LAK + defect scattering theory predicts that boron at an interstitial site in molybdenum (Im-3m, no. 229) has a residual resistivity per atomic percent in the dilute limit of 5.58 μΩ cm per at.%.